formula	symmetry	case	functional	computed energy band gap [eV]	observed
BaNi4O7	P6_3/m	-	HSE06	0.00	-
UAs2	Pnma	+3.6% biaxial strain in the (100) plane, other dimensions held	HSE06	0.00	unstrained UAs2 (P4/nmm): band gap = 0 eV (a metal, no gap)
LaMn7O12	Im-3	-	N12	0.00	-
ordered HfSn0.5Si0.5O4	Cmm2	-	HSE03	4.47	-